Relaxed structures from a DFT study of Cd on Al's site in GaAl3P4 (P-43m)

They can include metastable forms and reference structures, such as a clean host or a free molecule. Learned potentials proposed many of the starting structures, and made any amorphous part.

A periodic cell (Al17CdGa6P24, net moment 1 μB), relaxed in DD-RSH-CAM:
48
Lattice="-5.4726 -5.4726 5.4726 -5.4726 5.4726 5.4726 -5.4726 0 -10.9453" pbc="T T T"
Al -8.208 -0.064 -8.186
P -6.912 1.232 -6.724
Al -8.17 -2.794 -5.504
Al -8.229 2.668 -5.462
Ga -10.917 5.412 -5.48
Ga -5.467 -0.087 -5.446
P -9.424 -4.228 -4.176
P -6.829 -1.462 -4.084
P -9.591 1.316 -4.099
P -4.08 1.291 -4.093
P -12.302 4.061 -4.095
Cd -10.996 -2.836 -2.792
Al -8.163 -0.022 -2.783
Al -5.44 2.676 -2.752
Al -2.711 -0.065 -2.726
Al -10.931 2.689 -2.744
P -4.087 -1.429 -1.371
P -12.298 1.32 -1.41
P -6.819 1.327 -1.377
P -9.563 4.047 -1.376
P -9.412 -1.304 -1.239
Al -8.158 -2.839 0.038
Ga -5.451 -0.051 0
Ga -10.985 -0.036 0.013
Al -8.199 2.687 -0.016
P -12.299 -1.461 1.367
P -6.83 -1.413 1.382
P -9.563 1.329 1.369
P -4.075 1.317 1.366
P -6.833 4.048 1.357
Al -13.641 -0.088 2.733
Al -8.202 -0.042 2.733
Al -5.455 2.69 2.706
Al -5.477 -2.79 2.751
Al -10.935 2.674 2.758
P -6.836 -4.157 4.113
P -9.572 -1.422 4.075
P -4.112 -1.438 4.107
P -12.298 1.298 4.1
P -6.841 1.358 4.063
P -4.082 4.037 4.073
Ga -5.488 -0.023 5.433
Al -8.207 -2.768 5.458
Ga -10.923 -0.057 5.473
Al -8.191 2.694 5.478
P -6.917 -1.313 6.755
P -9.589 1.354 6.839
Al -8.229 -0.024 8.18

A periodic cell (Al17CdGa6P24, charge -1), relaxed in DD-RSH-CAM:
48
Lattice="-5.4726 -5.4726 5.4726 -5.4726 5.4726 5.4726 -5.4726 0 -10.9453" pbc="T T T"
Al -8.228 -0.029 -8.181
P -6.933 1.277 -6.759
Al -8.193 -2.767 -5.479
Al -8.228 2.706 -5.465
Ga -10.912 5.44 -5.496
Ga -5.509 -0.033 -5.45
P -9.488 -4.196 -4.185
P -6.86 -1.403 -4.061
P -9.592 1.366 -4.082
P -4.094 1.355 -4.113
Cd -10.947 -2.741 -2.738
Al -5.487 -2.736 -2.699
Al -8.198 0.02 -2.71
Al -2.739 0 -2.736
Al -10.946 2.737 -2.737
P -6.868 -4.109 -1.364
P -4.103 -1.365 -1.359
P -12.301 1.368 -1.391
P -6.819 1.403 -1.375
P -9.576 4.105 -1.369
P -9.488 -1.286 -1.284
Al -8.199 -2.712 0.021
Ga -10.925 0.019 0.015
Ga -5.476 0.009 0.008
Al -8.214 2.741 -0.004
P -12.3 -1.4 1.353
P -6.833 -1.365 1.402
P -1.372 -1.367 1.372
P -9.58 1.409 1.401
P -4.081 1.365 1.365
P -6.847 4.109 1.36
Al -10.928 -2.738 2.71
Al -13.666 -0.03 2.708
Al -8.209 0.022 2.736
Al -5.464 2.736 2.699
Al -5.492 -2.738 2.764
P -6.854 -4.119 4.113
P -9.586 -1.363 4.071
P -4.119 -1.4 4.119
P -6.842 1.41 4.074
P -4.089 4.069 4.06
Al -8.221 -2.712 5.451
Ga -10.946 0.009 5.464
Ga -5.494 0.018 5.455
Al -8.207 2.742 5.479
P -6.933 -1.285 6.755
P -9.602 1.402 6.848
Al -8.222 0.02 8.183

A periodic cell (Al17CdGa6P24, charge +2, net moment 3 μB), relaxed in DD-RSH-CAM:
48
Lattice="-5.4726 -5.4726 5.4726 -5.4726 5.4726 5.4726 -5.4726 0 -10.9453" pbc="T T T"
P -6.979 1.229 -6.716
Al -8.161 -2.704 -5.523
Ga -5.407 -0.035 -5.449
Al -8.247 2.764 -5.441
P -9.434 -4.24 -4.248
P -6.837 -1.387 -4.098
P -9.585 1.363 -4.095
Al -8.156 0.041 -2.776
Cd -10.941 -2.737 -2.749
Al -2.729 -0.018 -2.747
Al -10.942 2.744 -2.746
Al -5.455 2.724 -2.743
P -4.089 -1.374 -1.381
P -12.299 1.366 -1.395
P -6.825 1.382 -1.37
P -9.562 4.082 -1.38
P -9.432 -1.254 -1.251
Al -8.159 -2.78 0.033
Ga -10.968 0.033 0.026
Ga -5.467 -0.015 -0.02
Al -8.197 2.73 -0.008
P -9.56 -4.106 1.376
P -12.297 -1.388 1.363
P -6.83 -1.358 1.372
P -9.553 1.383 1.378
P -4.112 1.37 1.359
P -6.844 4.097 1.359
Al -5.482 -2.748 2.719
Al -8.206 -0.008 2.725
Al -2.769 -0.036 2.677
Al -10.927 2.73 2.746
Al -5.486 2.731 2.708
Al -13.641 -0.039 2.77
P -6.847 -4.104 4.078
P -9.582 -1.361 4.078
P -4.111 -1.388 4.088
P -12.302 1.369 4.092
P -6.858 1.38 4.077
P -4.099 4.083 4.078
Al -8.25 -2.779 5.419
Ga -5.437 0.033 5.422
Ga -5.528 5.436 5.427
Ga -10.944 -0.014 5.467
Al -8.213 2.73 5.461
P -6.979 -1.25 6.701
P -9.587 1.382 6.821
P -6.848 4.081 6.833
Al -8.253 0.042 8.226
